Computed values

r2SCAN+rVV10 run on otherwise H-terminated Si(110), band of the umbrella of SiH3 bonded to Si (one mode per cell) at the reacting site after the step SiH4(g) → SiH3* + H* (at two bonded surface atoms (bare Si and bare Si)), 1.3 nm² cell (remark: not checked against measurements; this method's intensities are noisy on Si and Ge, and weak ones by twofold or more; the product may have lower forms) finished: IIR per cell (E ⊥ surface) = 100 km/mol
r2SCAN+rVV10 run on amorphous SiO2 with 4.1 OH per nm², band of the wag of CH2 bonded to two C (one mode per cell) at the reacting site after the step O-H* + Si(nPr)(OMe)3 → O-Si(nPr)(OMe)2* + MeOH, 1.5 nm² cell (remark: not checked against measurements; one small patch, and a learned potential made the glass; the product may have lower forms) finished: IIR per cell (E ⊥ surface) = 3.2 km/mol
rev-vdW-DF2 run on otherwise H-covered 3C-SiC(001)-2×1, band of the Si-H stretch of SiH bonded to two C and Si (one mode per cell) at the reacting site after the step C2H2(g) → C2H2* (at the two atoms of one dimer (bare Si and bare Si)), 1.5 nm² cell (remark: not checked against measurements; the product may have lower forms) finished: IIR per cell (E ⊥ surface) = 14 km/mol
DFT-PBEsol run on AlN(0001) with 0.75 ML NH2 and 0.25 ML NH3 on the top-layer Al atoms, band of the antisymmetric deformation of NH3 bonded to Al (mixed with the scissor of NH2 bonded to Al; 7 modes per cell), 1.0 nm² cell (remark: not checked against measurements; the slab has an unscreened polarization field) finished: IIR per cell (E ⊥ surface) = 24 km/mol
r2SCAN+rVV10 run on H-passivated Ge(100)-2×1 surface made up of H–Ge–Ge–H dimers, band of the wag of CH2 bonded to C and N (mixed with the umbrella of CH3 bonded to C; 3 modes per cell) at the reacting site after the step Ge-H* + Hf(NEtMe)4 → Ge-Hf(NEtMe)3* + HNEtMe, 1.3 nm² cell (remark: not checked against measurements; this method's intensities are noisy on Si and Ge, and weak ones by twofold or more; the product may have lower forms) finished: IIR per cell (E ⊥ surface) = 20 km/mol
rev-vdW-DF2 run on clean GaN(10-10), band of the Ga-O stretch of OH bonded to Ga (one mode per cell) at the reacting site after the step H2O(g) → OH* + H* (at two bonded surface atoms (bare Ga and bare N)), 1.3 nm² cell (remark: not checked against measurements; the product may have lower forms) finished: IIR per cell (E ⊥ surface) = 27 km/mol
DFT-PBEsol run on β-Si3N4(0001) with 6.0 NH2 and 6.0 NH per nm², band of the Mo-F stretch of F bonded to Mo (2 modes per cell) at the reacting site after the step N-MoF5* + N2H4 → N-MoF4(NHNH2)* + HF (earlier: MoF6 binds at N-H and loses F as HF; one surface proton had also moved), 1.5 nm² cell (remark: not checked against measurements; the product may have lower forms; less sure, as it couples to atoms that were held) finished: IIR per cell (E ⊥ surface) = 1.5 km/mol
DFT-PBEsol run on hydroxylated α-Al2O3(0001) with a bridging OH density of 15.3 nm⁻², band of the rock of CH3 bonded to N (mixed with the antisymmetric deformation of CH3 bonded to N; the highest in wavenumber of 3 such; one mode per cell) at the reacting site after the step O-H* + SiMe2(NMe2)2 → O-SiMe2(NMe2)* + HNMe2, 1.4 nm² cell (remark: not checked against measurements; the product may have lower forms; rough, from few k-points) finished: in-plane IR intensity per cell (x + y) = 46 km/mol
rev-vdW-DF2 run on OH-terminated amorphous InGaZnO4 (6.9 OH nm⁻²), band of the O-H stretch of OH bonded to Ga and In (2 modes per cell), 1.2 nm² cell (remark: not checked against measurements; one small patch, and a learned potential made the glass) finished: IIR per cell (E ⊥ surface) = 35 km/mol
DFT-PBEsol run on hydroxylated monoclinic ZrO2(-111), with 4.5 bridging OH per nm², band of the bend of OH bonded to two Zr (one mode per cell) at the reacting site before the step O-H* + SiMe3(NMe2) → O-SiMe3* + HNMe2, 1.3 nm² cell (remark: not checked against measurements; rough, from few k-points) finished: in-plane IR intensity per cell (x + y) = 160 km/mol
DFT-PBEsol run on clean (-111) facet of m-HfO2, band of the Mo-O stretch of O bonded to Hf and Mo (the higher in wavenumber of 2 such; one mode per cell) at the reacting site after the step MoO2Cl2 → MoO2Cl* + Cl*, 1.3 nm² cell (remark: not checked against measurements; the product may have lower forms; rough, from few k-points) finished: in-plane IR intensity per cell (x + y) = 290 km/mol